Task: estimate the DFT-PBE result for TaNb5Mo6Al4 (space group C2) (+2.4% biaxial strain in the (001) plane).
Answer: strain-induced change in total energy 21.23 meV/atom and average in-plane stress (σxx + σyy)/2 (tensile > 0) 8.564 GPa

Task: estimate the Tersoff (force field) result for ordered Ge0.75Si0.25 (space group P3m1, trigonal) ((0001) biaxial strain, ε = +1.2%).
Answer: strain-induced change in total energy 3.767 meV/atom and average in-plane stress (σxx + σyy)/2 (tensile > 0) 2.233 GPa

Task: estimate the MACE-MPA-0 (machine-learned potential) result for Co3Ni2Si10 (space group R-3m, rhombohedral) ((11-20) biaxial strain, ε = -1.6%).
Answer: strain-induced change in total energy 6.845 meV/atom and average in-plane stress (σxx + σyy)/2 (tensile > 0) -5.384 GPa

Task: estimate the DFT (LDA) result for YAlO3 (space group R-3c) (-2% biaxial strain in the (0001) plane).
Answer: strain-induced change in total energy 13.21 meV/atom and average in-plane stress (σxx + σyy)/2 (tensile > 0) -11.18 GPa

Task: estimate the PET-OMAD-S (machine-learned potential) result for SrAg2Si2 (space group I4/mmm, tetragonal) ((001) biaxial strain, ε = +1%).
Answer: strain-induced change in total energy 1.266 meV/atom and average in-plane stress (σxx + σyy)/2 (tensile > 0) 1.094 GPa

Q: What does DFT (LDA) give for BiSb3Te6 (space group R3m, rhombohedral) (+1% (0001) biaxial strain, out-of-plane dimension fixed)?
A: The strain-induced change in total energy is 2.213 meV/atom and the average in-plane stress (σxx + σyy)/2 (tensile > 0) is 1.101 GPa.

Task: estimate the DFT (r2SCAN) result for a two-dimensional crystal of molybdenum(IV) telluride (MoTe2) (+1.5% in-plane biaxial strain).
Answer: strain-induced change in total energy 6.120 meV/atom and average in-plane stress σ2D (+ tensile, − compressive) 1.714 N/m

Q: What does DFT-PBE give for TiWO5 (space group Pmn21, orthorhombic) ((001) biaxial strain, ε = +2.4%)?
A: The strain-induced change in total energy is 9.728 meV/atom and the average in-plane stress (σxx + σyy)/2 (tensile > 0) is 4.733 GPa.

Q: What does DFT-PBEsol give for Ga3ScAl2N6 (space group P31m) (+0.5% biaxial strain in the (0001) plane)?
A: The strain-induced change in total energy is 0.571 meV/atom and the average in-plane stress (σxx + σyy)/2 (tensile > 0) is 1.925 GPa.

Q: What does MACE-MPA-0 (machine-learned potential) give for Ni2GeSi (space group P21/m) (+2% biaxial strain in the (001) plane, other dimensions held)?
A: The strain-induced change in total energy is 10.54 meV/atom and the average in-plane stress (σxx + σyy)/2 (tensile > 0) is 6.234 GPa.

Q: What does DFT-PBEsol give for ordered Sc0.5In0.5N (space group R-3m, rhombohedral) (ε = -4.5% along [0001], all other strain components zero)?
A: The strain-induced change in total energy is 27.94 meV/atom and the stress along the uniaxial loading direction (positive for tension) is -17.12 GPa.

Q: What does PET-OMat-S (machine-learned potential) give for TaNbO5 (space group Pm, monoclinic) (+3% (001) biaxial strain, out-of-plane dimension fixed)?
A: The strain-induced change in total energy is 39.09 meV/atom and the average in-plane stress (σxx + σyy)/2 (tensile > 0) is 13.61 GPa.

Q: What does PET-MAD-S 1.6 (machine-learned potential) give for PtCu3Al4 (space group P4/mmm, tetragonal) ((001) biaxial strain, ε = +3%)?
A: The strain-induced change in total energy is 8.504 meV/atom and the average in-plane stress (σxx + σyy)/2 (tensile > 0) is 3.611 GPa.

Q: What does PET-MAD-S 1.6 (machine-learned potential) give for ordered Sn0.1Ge0.2Si0.7 (space group R3m, rhombohedral) ((0001) biaxial strain, ε = +1.5%)?
A: The strain-induced change in total energy is 4.985 meV/atom and the average in-plane stress (σxx + σyy)/2 (tensile > 0) is 2.401 GPa.

Task: estimate the Stillinger-Weber (force field) result for ordered Cd0.5Hg0.5S (space group P3m1, trigonal) ((0001) biaxial strain, ε = +1.5%).
Answer: strain-induced change in total energy 4.318 meV/atom and average in-plane stress (σxx + σyy)/2 (tensile > 0) 1.817 GPa

Q: What does PET-OMat-S (machine-learned potential) give for HfNbGe2Si2 (space group C2, monoclinic) (ε = +1% along [010], all other strain components zero)?
A: The strain-induced change in total energy is 1.103 meV/atom and the stress along the uniaxial loading direction (positive for tension) is 2.110 GPa.

Q: What does DFT-PBE give for NiSb2 (space group Pnnm) (-2.4% biaxial strain in the (001) plane) (remark: doubtful)?
A: The strain-induced change in total energy is 14.11 meV/atom.

Q: What does GFN1-xTB (tight binding) give for Ti2NbVN4 (space group C2/m, monoclinic) ((100) biaxial strain, ε = -0.8%)?
A: The strain-induced change in total energy is 1.298 meV/atom and the average in-plane stress (σxx + σyy)/2 (tensile > 0) is -3.527 GPa.

Q: What does DFT-PBEsol give for Sc2InGaO6 (space group R3, rhombohedral) ((11-20) biaxial strain, ε = -2%)?
A: The strain-induced change in total energy is 8.126 meV/atom and the average in-plane stress (σxx + σyy)/2 (tensile > 0) is -5.892 GPa.

Q: What does PET-OMAD-S (machine-learned potential) give for ordered HgTe0.75Se0.25 (space group P-43m, cubic) (ε = +1.6% along [110], all other strain components zero)?
A: The strain-induced change in total energy is 1.608 meV/atom and the stress along the uniaxial loading direction (positive for tension) is 0.983 GPa.

Q: What does DFT (LDA) give for orthorhombic perovskite magnesium metagermanate ((001) biaxial strain, ε = +0.5%)?
A: The strain-induced change in total energy is 0.635 meV/atom and the average in-plane stress (σxx + σyy)/2 (tensile > 0) is 2.251 GPa.

Q: What does r2SCAN+D3(BJ) give for a two-dimensional crystal of Zn2PBr (uniaxial Δa/a0 = +0.75%, with a the shortest lattice vector)?
A: The strain-induced change in total energy is 0.333 meV/atom and the in-plane uniaxial stress (+ tensile, − compressive) is 0.427 N/m.

Task: estimate the PET-OMat-S (machine-learned potential) result for TiNiAl (space group Amm2, orthorhombic) (+1% axial strain in the [010] direction).
Answer: strain-induced change in total energy 0.886 meV/atom and stress along the uniaxial loading direction (positive for tension) 2.010 GPa

Task: estimate the revPBE result for ordered Sn0.25Si0.75 (space group P3m1, trigonal) ((0001) biaxial strain, ε = +0.8%).
Answer: strain-induced change in total energy 1.471 meV/atom and average in-plane stress (σxx + σyy)/2 (tensile > 0) 1.194 GPa

Task: estimate the PBE+D3(BJ) result for ordered Hf0.25Zr0.75Se2 (space group P-3m1, trigonal) (+1.5% (0001) biaxial strain, out-of-plane dimension fixed).
Answer: strain-induced change in total energy 4.494 meV/atom and average in-plane stress (σxx + σyy)/2 (tensile > 0) 1.964 GPa

Q: What does DFT-PBE give for ordered Zr0.5Ti0.5O2 (space group Cmmm, orthorhombic) (+0.75% axial strain in the [001] direction)?
A: The strain-induced change in total energy is 0.652 meV/atom and the stress along the uniaxial loading direction (positive for tension) is 2.456 GPa.

Task: estimate the SevenNet-0 (machine-learned potential) result for molybdenum digermanide (MoGe2) (space group Pnma, orthorhombic) (+2% axial strain in the [001] direction).
Answer: strain-induced change in total energy 2.916 meV/atom and stress along the uniaxial loading direction (positive for tension) 2.813 GPa

Task: estimate the PET-MAD-S 1.6 (machine-learned potential) result for ordered Sc0.6Al0.4N (space group R-3m, rhombohedral) (-1% axial strain in the [0001] direction).
Answer: strain-induced change in total energy 1.538 meV/atom and stress along the uniaxial loading direction (positive for tension) -4.947 GPa

Q: What does MACE-MPA-0 (machine-learned potential) give for Mg2VO4 (space group Fd-3m) (+2.4% shear strain between [001] and [110])?
A: The strain-induced change in total energy is 1.712 meV/atom and the shear stress component is 2.113 GPa.

Task: estimate the PET-MAD-S 1.6+D3(BJ) (machine-learned potential) result for ordered GaSe0.25S0.75 (space group P3m1, trigonal) (+1.6% (0001) biaxial strain, out-of-plane dimension fixed).
Answer: strain-induced change in total energy 5.126 meV/atom and average in-plane stress (σxx + σyy)/2 (tensile > 0) 2.204 GPa

Task: estimate the DFT-PBEsol result for Cd2Hg2S3Se (space group P3m1, trigonal) ((10-10) biaxial strain, ε = +2%).
Answer: strain-induced change in total energy 4.557 meV/atom and average in-plane stress (σxx + σyy)/2 (tensile > 0) 1.485 GPa

Task: estimate the DFT-PBEsol result for LiAgTaNbO6 (space group R3, rhombohedral) (+2% axial strain in the [1-100] direction).
Answer: strain-induced change in total energy 1.988 meV/atom and stress along the uniaxial loading direction (positive for tension) 2.973 GPa